According to HSE06, W5MoTe12 (P-62m) has a formation energy of -0.17 eV/atom.
According to r2SCAN, famatinite Cu3SbS4 (I-42m) has a mean absorption of a small sphere in water from 400 to 700 nm of 9.3 μm² per μm³.
According to r2SCAN+rVV10, In₄Sb₃As (P4̄3m, #215) has a bulk modulus of 49 GPa.
According to r2SCAN with spin-orbit coupling, Rh₆VO₄(PO₄)₅ (Amm2, #38) has a spin splitting at the conduction edge in r2SCAN of 1 meV, a linear coefficient of the conduction edge's spin splitting in r2SCAN of 0.04 eV Å, a share of Rashba's pattern in the conduction edge's spins in r2SCAN of 0.00 % and a valley splitting of the valence edge in r2SCAN of 0.000 meV.